Calculated properties

With r2SCAN, we obtain for migration of the F interstitial in tungsten nitride WN (space group Pm-3m) (in its stable configuration F displaces N and occupies its site, at the highest-energy transition state for 3D diffusion, F coordinated by 3 W and 3 N) a d_min(F-W) of 1.95 angstrom, a d_min(F-N) of 2.15 angstrom, a distance from F to the nearest ideal W lattice site of 1.68 angstrom and a jump length of F of 2.61 angstrom.